Q: What does DFT-PBEsol give for a neutral plutonium vacancy (V_Pu) in PuSi2 (P6/mmm) (36 atoms per supercell) (remark: not the ground state)?
A: The density of states within about 0.4 eV of the Fermi level is 1.837 states/eV per atom, the spin polarisation near the Fermi level is 70.57 %, the net spin moment of the cell is 59.13 μB and the largest spin moment on one atom is 4.795 μB.

Task: estimate the DFT (r2SCAN) result for Ti substituting for Al in Zr3AlC2 MAX phase (P63/mmc) (1 in 6).
Answer: density of states within about 0.4 eV of the Fermi level 0.367 states/eV per atom

Task: estimate the DFT-PBEsol result for CaIn7Pd2 (I4/mmm).
Answer: density of states within about 0.4 eV of the Fermi level 0.369 states/eV per atom

Task: estimate the DFT (r2SCAN) result for a neutral Ca vacancy in Ca2NiAuN (P4/mmm) (30-atom cell).
Answer: density of states within about 0.4 eV of the Fermi level 0.452 states/eV per atom

Q: What does HISS give for Y3Ru2Ni (P4/mmm)?
A: The density of states within about 0.4 eV of the Fermi level is 0.354 states/eV per atom.

Task: estimate the DFT-PBEsol result for germanium at a substitutional site (Ge_Cu) in fcc Cu (substituted fraction x = 1/27).
Answer: density of states within about 0.4 eV of the Fermi level 0.316 states/eV per atom

Q: What does GAM give for neutral nitrogen on the carbon site (N_C) (site 2 of 2) in C4NNb5 (R-3m) (40 atoms per supercell)?
A: The density of states within about 0.4 eV of the Fermi level is 0.406 states/eV per atom.

Q: What does r²SCAN+rVV10 give for a neutral iron vacancy (V_Fe) (site 3 of 4) in Co5Fe11 (P4/mmm) (32 atoms per supercell)?
A: The density of states within about 0.4 eV of the Fermi level is 0.393 states/eV per atom, the spin polarisation near the Fermi level is -34.63 %, the net spin moment of the cell is 75.62 μB and the largest spin moment on one atom is 3.036 μB.